* InMe3 adsorbed on Ge(100)-(2×1), with one H on each dimer atom, associative (non-dissociative) adsorption at 0.78 nm⁻²: r2SCAN+rVV10 (remark: at best metastable, as a reacted form is lower in r2SCAN+rVV10) surface preparation energy (distortion to the adsorption geometry) 0.02 eV, adsorbate strain energy (distortion/interaction analysis) 0.02 eV, interaction energy of the deformed adsorbate and surface -0.60 eV, nonlocal dispersion contribution to the adsorption energy -0.33 eV
* clean W(110), reaction Ta(NMe2)5 → Ta(NMe2)4* + NMe2* (Ta(NMe2)5 = pentakis(dimethylamido)tantalum) at a full inhibitor layer of acetylacetone (enol) (bound by Hacac → C5H7O2* + ½ H2; 2.7 per nm²), 1.48 nm² supercell, gas pressure 10 Pa: transition-state theory on rev-vdW-DF2//r2SCAN+rVV10 (remark: not checked against measurements; from a constrained structure, not a true saddle; with estimated vibrations) Arrhenius activation energy referenced to the adsorbed state at 250 °C 5.06 eV, lg(k/s⁻¹) for the reaction starting from the adsorbed state, 250 °C -39.1, base-10 logarithm of the reactive sticking coefficient, 250 °C -53.5
* gas-phase negative ion formation via e⁻ + SnF(OH)2 → Sn(OH)2⁻ + F: B2GP-PLYP-D3(BJ)//ωB97X-D3(BJ) (remark: not checked against measurements) thermodynamic energy threshold E_thr at 0 K 2.30 eV
* the reaction Rh(s) + RhF6(g) → 2 RhF3(s): optB88-vdW//rev-vdW-DF2 (remark: this method missed its lab check, putting depositions too far uphill) ΔEel for the reaction -4.48 eV, ΔG_rxn (200 °C, each gas at 1 bar) -3.33 eV, ΔG_rxn (300 °C, each gas at 1 bar) -3.11 eV, ΔG_rxn (400 °C, each gas at 1 bar) -2.88 eV
* SiH3SiH2* dissociation into SiH3* and SiH2* on Mo(110): harmonic transition-state theory on r2SCAN+rVV10//rev-vdW-DF2 (remark: the same calculation in rev-vdW-DF2 missed its lab check on barriers; the saddle is mainly another motion than the bond's breaking; further bonds break past the saddle) decadic logarithm of the forward rate coefficient in s⁻¹ at 200 °C 9.3, decadic logarithm of the forward rate coefficient in s⁻¹ at 300 °C 9.8, decadic logarithm of the forward rate coefficient in s⁻¹ at 400 °C 10.1, log10 of the site-normalized backward rate constant in s⁻¹ at unit coverages, 300 °C -6.9
* wurtzite Al0.75Sc0.25N with Ge on 6.25% of the cation sites and compensating vacancies on 2.08% of the cation sites, stress-free, one quasi-random Al32Sc12Ge3N48 cell, lowest unconstrained path found for polarization reversal in 48 formula units: DFT (LDA) (remark: not checked against measurements) polarization switching barrier 66.7 meV per formula unit
* CsCl-type TiRh, r²SCAN geometry: HSE06 + Boltzmann transport with a constant mean free path (remark: the same calculation in r2SCAN missed its lab check; the lattice has imaginary phonons at 295 K in one or more functionals) single-band carrier concentration at 295 K from the absolute value of the mean RH 7.06 ×10²² cm⁻³, Hall mobility per nm of mean free path at 295 K 1.58 cm2/V·s
* isolated slab of 8 cation layers cleaved from bulk Fm-3m fluorite CeO2 parallel to (110), 2 HF(ads) per side per cell, cell area 42 Å²: r2SCAN+rVV10 (remark: the same calculation in HSE06 missed its lab check; sensitive to the arrangement of H; the k-mesh can miss a band edge) ionization energy (IE) from the bulk VBM to the higher of the two faces' vacuum levels 8.69 eV, ionisation energy from the bulk band edge (face with the lower vacuum level) 6.80 eV
* B2(a) → 2 B(a) over Ru(10-15): optB88-vdW//rev-vdW-DF2 (remark: the same calculation in rev-vdW-DF2 missed its lab check) reaction barrier measured from the adsorbed reactant 0.48 eV
* the gas-phase reaction TaF4(NHtBu) → TaF4 + NHtBu: CCSD(T)//PBE0-D3(BJ) (remark: not checked against measurements) bond dissociation enthalpy at 298 K 394.3 kJ mol⁻¹
* gas-phase dissociative ionization e⁻ + SiCl3(dmae) → SiCl3 + dmae⁺ (rearranged) + 2 e⁻, dmae: 2-dimethylaminoethoxo: ωB97M-V//ωB97X-D3(BJ) (remark: not checked against measurements) thermodynamic energy threshold E_thr at 0 K 9.97 eV
* dried amorphous SiO2, with strained, exposed Si and 1.4 free OH per nm², C atom (bonded to 3 H and C; 1.8 Å below the adsorbate-free surface's top heavy atom) of intact adsorbed Hf(MeCp)2Me(OMe), coverage 0.69 per nm²: HSE06 ΔSCF on r2SCAN+rVV10 geometries (remark: its lab check passed, but had no case like this; one small patch, and a learned potential made the glass; the surface is metastable, as it has a lower form) C 1s binding energy (referenced to the vacuum level of the adsorbate-free surface, calibrated to one measured line) 289.83 eV
* corundum (aluminum(III) oxide), As incorporated on the O sublattice, q = +1: DFT (r2SCAN) q_Bader(O) for one atom 4.4 Å from the defect center -1.69 e
* Rh (elemental rhodium) (space group Fm-3m), free-standing [110] nanowire (d = 0.96 nm), 14 atoms per period: DFT (r2SCAN) proportion of bulk bonds up to 3.23 Å long missing from the unrelaxed as-cut structure 25 %, ratio of undercoordinated to total atoms Nuc/N_tot for the ideal bulk truncation 71 %
* 4H-SiC(11-20):H, reaction H* + H* → H2(g) (recombinative desorption) at two bonded surface atoms (Si-H and C-H), surface supercell of 1.07 nm²: r2SCAN+rVV10 zero-point correction to the activation barrier -0.16 eV, ZPE correction to the reaction energy, with separated products as the final state -0.27 eV
* HfO2 on In-terminated InP(001), O atom (bonded to 3 Hf at 2.13 to 2.20 Å and 1 In at 2.27 Å; 2.3 Å into the amorphous HfO2 from the interface) in a stack: hybrid DFT (HSE06) (remark: one small model of the interface) q_O (IAO, ground state) -0.79 e